Computed values

At the DFT-LDA level, B2 YMg (110) [Pm-3m, No. 221] (10.8 Å film) shows an E<sub>vac</sub> − E<sub>F</sub> of 3.92 eV.
At the SevenNet-0 (machine-learned potential) level, CoLaSi [P4/nmm, No. 129] shows an atomic volume of 20.1 A^3/atom.
At the PBE+D3(BJ) level, ordered Sn<sub>0.25</sub>Si<sub>0.25</sub>Ge<sub>0.5</sub> (11-20) [R3m, No. 160] (6.2 Å film, hydrogen-capped) shows a theoretical smallest valence-to-conduction band gap at the same k-point of 1.534 eV.
At the DFT (PBEsol) level, AlGa<sub>2</sub>P<sub>2</sub>As (010) [Cm, No. 8] (3.9 Å film) shows an EA of 3.80 eV.
At the DFT (PBE) level, Sc4InGaN6 [C2/m] shows a length of lattice vector a of 16.43 Å, a unit-cell parameter b of 3.210 Å and a unit-cell parameter c of 5.567 Å.
At the DFT (PBE) level, a Ta substitutional on Hf in a sheet of ordered Hf<sub>0.5</sub>Zr<sub>0.5</sub>S<sub>2</sub> (16.7% Ta) shows an E<sub>vac</sub> − E<sub>F</sub> of 5.31 eV.
At the r2SCAN meta-GGA level, Sc3InN4 [I4/mmm] shows a theoretical width of the largest electronic gap close to E<sub>F</sub> of 0.956 eV and a theoretical ε(lowest unoccupied) − ε(highest occupied) of 0.956 eV.
According to PBE+D3, Al<sub>2</sub>AsPO<sub>8</sub> [I-4, No. 82] has a formation energy from the elements of -2.19 eV/atom.
At the DFT (PBEsol) level, neutral Sb on the Cu site (site 1 of 2) in Cu<sub>3</sub>SbSe<sub>4</sub> [I-42m, No. 121] (32-atom cell) shows a density of electronic states g(E) within roughly 0.4 eV on either side of the Fermi level of 0.404 states/eV per atom.
According to DFT-LDA, CrGe2Se2S [Immm] has a magnetic moment of 0.67 μB/atom.
According to rev-vdW-DF2, ordered Sn<sub>0.5</sub>Ge<sub>0.5</sub>O<sub>2</sub> [Pnc2, No. 30] has a ΔE<sub>mix</sub> vs. Pbcn SnO<sub>2</sub> and Pbcn GeO<sub>2</sub> of 35.58 meV atom⁻¹.
At the DFT (PBEsol) level, a Sb substitutional on Se in PbLi<sub>4</sub>Se<sub>2</sub>I<sub>2</sub> [P4/mmm, No. 123] (12.5% Sb) shows a length of lattice vector a of 4.707 Å, a unit-cell parameter c of 11.20 Å, an average distance from the dopant site to its 4 nearest neighbors of 2.671 Å and a per-atom volume change ΔV/V<sub>0</sub> of 1.425 %.